DFT results

According to r²SCAN+U shifted to the HSE06 gap, Ba3SrU2O9 (No. 5) has an onset of direct absorption at 1 per μm of 5.19 eV, a computed onset above band gap of 1.32 eV, an onset of direct absorption at 10 per μm of 5.47 eV, a direct absorption at 589 nm of 0.00 per μm and an efficiency of an ideal solar cell 0.5 μm thick by direct absorption of 0.0 %.
At the r²SCAN shifted to the HSE06 gap level, K2Sn(OH)6 (R-3) shows an onset of direct absorption at 1 per μm of 5.97 eV, a computed onset above band gap of 0.25 eV, an onset of direct absorption at 10 per μm of 6.83 eV, a direct absorption at 589 nm of 0.00 per μm and an efficiency of an ideal solar cell 0.5 μm thick by direct absorption of 0.0 %.
At the r²SCAN shifted to the HSE06 gap level, Li2Ba2UO6 (No. 166) shows an onset of direct absorption at 1 per μm of 4.81 eV, a computed onset above band gap of 0.62 eV, an onset of direct absorption at 10 per μm of 5.14 eV, a direct absorption at 589 nm of 0.00 per μm and an efficiency of an ideal solar cell 0.5 μm thick by direct absorption of 0.0 %.
At the r²SCAN+rVV10 shifted to the HSE06 gap level, C4H12CuN10O2 (No. 14) shows an onset of direct absorption at 1 per μm of 4.25 eV, a computed onset above band gap of 0.15 eV, an onset of direct absorption at 10 per μm of 6.18 eV, a direct absorption at 589 nm of 0.00 per μm and an efficiency of an ideal solar cell 0.5 μm thick by direct absorption of 0.0 %.
At the r²SCAN+rVV10 shifted to the HSE06 gap level, NaLiTe (Pnma) shows an onset of direct absorption at 1 per μm of 3.34 eV, a computed onset above band gap of 0.11 eV, an onset of direct absorption at 10 per μm of 4.09 eV, a direct absorption at 589 nm of 0.00 per μm and an efficiency of an ideal solar cell 0.5 μm thick by direct absorption of 2.1 %.
At the r²SCAN+U shifted to the HSE06 gap level, LiMn3F7 (No. 63) shows an onset of direct absorption at 1 per μm of 6.01 eV, a computed onset above band gap of 0.97 eV, an onset of direct absorption at 10 per μm of 7.67 eV, a direct absorption at 589 nm of 0.00 per μm and an efficiency of an ideal solar cell 0.5 μm thick by direct absorption of 0.0 %.
According to r²SCAN+rVV10 shifted to the HSE06 gap, Cs3CaMg2Br9 (No. 164) has an onset of direct absorption at 1 per μm of 5.10 eV, a computed onset above band gap of 0.35 eV, an onset of direct absorption at 10 per μm of 6.15 eV, a direct absorption at 589 nm of 0.00 per μm and an efficiency of an ideal solar cell 0.5 μm thick by direct absorption of 0.0 %.
According to r²SCAN shifted to the HSE06 gap, ErTmO2(CN2) (No. 156) (remark: 4f levels left out) has an onset of direct absorption at 1 per μm of 6.13 eV, a computed onset above band gap of 0.87 eV, an onset of direct absorption at 10 per μm of 6.49 eV, a direct absorption at 589 nm of 0.00 per μm and an efficiency of an ideal solar cell 0.5 μm thick by direct absorption of 0.0 %.
According to r²SCAN+rVV10 shifted to the HSE06 gap, SnCl4·2H2O (Pbcn) has an onset of direct absorption at 1 per μm of 4.63 eV, a computed onset above band gap of 0.35 eV, an onset of direct absorption at 10 per μm of 5.26 eV, a direct absorption at 589 nm of 0.00 per μm and an efficiency of an ideal solar cell 0.5 μm thick by direct absorption of 0.0 %.
At the r²SCAN+U shifted to the HSE06 gap level, MnV(PO4)2(OH)2 (No. 2) shows an onset of direct absorption at 1 per μm of 3.01 eV, a computed onset above band gap of 0.25 eV, an onset of direct absorption at 10 per μm of 3.63 eV, a direct absorption at 589 nm of 0.00 per μm and an efficiency of an ideal solar cell 0.5 μm thick by direct absorption of 4.5 %.
According to r²SCAN+U shifted to the HSE06 gap, NiPa2O6 (Pnnm) has an onset of direct absorption at 1 per μm of 4.59 eV, a computed onset above band gap of 0.04 eV, an onset of direct absorption at 10 per μm of 4.90 eV, a direct absorption at 589 nm of 0.00 per μm and an efficiency of an ideal solar cell 0.5 μm thick by direct absorption of 0.0 %.
According to r²SCAN+rVV10 shifted to the HSE06 gap, C14H15NO3 (No. 4) has an onset of direct absorption at 1 per μm of 5.07 eV, a computed onset above band gap of 0.04 eV, an onset of direct absorption at 10 per μm of 5.10 eV, a direct absorption at 589 nm of 0.00 per μm and an efficiency of an ideal solar cell 0.5 μm thick by direct absorption of 0.0 %.
At the r²SCAN shifted to the HSE06 gap level, Sr8PtSi2O14 (C2) shows an onset of direct absorption at 1 per μm of 4.18 eV, a computed onset above band gap of 0.14 eV, an onset of direct absorption at 10 per μm of 5.47 eV, a direct absorption at 589 nm of 0.00 per μm and an efficiency of an ideal solar cell 0.5 μm thick by direct absorption of 0.0 %.
At the r²SCAN shifted to the HSE06 gap level, TmSbO4 (P21/c) (remark: 4f levels left out) shows an onset of direct absorption at 1 per μm of 4.49 eV, a computed onset above band gap of 0.16 eV, an onset of direct absorption at 10 per μm of 5.21 eV, a direct absorption at 589 nm of 0.00 per μm and an efficiency of an ideal solar cell 0.5 μm thick by direct absorption of 0.0 %.
At the r²SCAN+rVV10 shifted to the HSE06 gap level, C32H24N2O2 (C2) shows an onset of direct absorption at 1 per μm of 2.96 eV, a computed onset above band gap of 0.00 eV, an onset of direct absorption at 10 per μm of 3.13 eV, a direct absorption at 589 nm of 0.00 per μm and an efficiency of an ideal solar cell 0.5 μm thick by direct absorption of 5.1 %.
According to r²SCAN+U shifted to the HSE06 gap, Pr2NiO4 (P42/ncm) (remark: 4f levels left out) has an onset of direct absorption at 1 per μm of 4.41 eV, a computed onset above band gap of 1.10 eV, an onset of direct absorption at 10 per μm of 5.25 eV, a direct absorption at 589 nm of 0.00 per μm and an efficiency of an ideal solar cell 0.5 μm thick by direct absorption of 0.0 %.
According to r²SCAN+U shifted to the HSE06 gap, cesium tetrafluoromanganate(II) (Cs2MnF4) (No. 139) has an onset of direct absorption at 1 per μm of 6.35 eV, a computed onset above band gap of 1.16 eV, an onset of direct absorption at 10 per μm of 7.85 eV, a direct absorption at 589 nm of 0.00 per μm and an efficiency of an ideal solar cell 0.5 μm thick by direct absorption of 0.0 %.
According to r²SCAN+U+rVV10 shifted to the HSE06 gap, K2Mn3Cl8 (R-3m) has an onset of direct absorption at 1 per μm of 6.10 eV, a computed onset above band gap of 1.20 eV, an onset of direct absorption at 10 per μm of 6.67 eV, a direct absorption at 589 nm of 0.00 per μm and an efficiency of an ideal solar cell 0.5 μm thick by direct absorption of 0.0 %.
According to r²SCAN+U shifted to the HSE06 gap, Na3Ag3CoCl8 (R-3m) has an onset of direct absorption at 1 per μm of 4.01 eV, a computed onset above band gap of 0.10 eV, an onset of direct absorption at 10 per μm of 6.41 eV, a direct absorption at 589 nm of 0.00 per μm and an efficiency of an ideal solar cell 0.5 μm thick by direct absorption of 0.0 %.
According to r²SCAN+rVV10 shifted to the HSE06 gap, SrB2Se4 (R-3) has an onset of direct absorption at 1 per μm of 3.21 eV, a computed onset above band gap of 0.00 eV, an onset of direct absorption at 10 per μm of 3.41 eV, a direct absorption at 589 nm of 0.00 per μm and an efficiency of an ideal solar cell 0.5 μm thick by direct absorption of 2.7 %.
According to r²SCAN+U shifted to the HSE06 gap, K2RaU2O7 (I4/mmm) has an onset of direct absorption at 1 per μm of 4.95 eV, a computed onset above band gap of 1.20 eV, an onset of direct absorption at 10 per μm of 5.43 eV, a direct absorption at 589 nm of 0.00 per μm and an efficiency of an ideal solar cell 0.5 μm thick by direct absorption of 0.1 %.
According to r²SCAN+U+rVV10 shifted to the HSE06 gap, Sr3MnBr8 (C222) has an onset of direct absorption at 1 per μm of 5.62 eV, a computed onset above band gap of 0.68 eV, an onset of direct absorption at 10 per μm of 5.92 eV, a direct absorption at 589 nm of 0.00 per μm and an efficiency of an ideal solar cell 0.5 μm thick by direct absorption of 0.0 %.
At the r²SCAN+rVV10 shifted to the HSE06 gap level, CsSeO2F (No. 11) shows an onset of direct absorption at 1 per μm of 4.93 eV, a computed onset above band gap of 0.02 eV, an onset of direct absorption at 10 per μm of 5.63 eV, a direct absorption at 589 nm of 0.00 per μm and an efficiency of an ideal solar cell 0.5 μm thick by direct absorption of 0.0 %.
According to r²SCAN shifted to the HSE06 gap, ordered CaGe0.5Si0.5N2 (No. 82) has an onset of direct absorption at 1 per μm of 5.09 eV, a computed onset above band gap of 0.08 eV, an onset of direct absorption at 10 per μm of 5.44 eV, a direct absorption at 589 nm of 0.00 per μm and an efficiency of an ideal solar cell 0.5 μm thick by direct absorption of 0.0 %.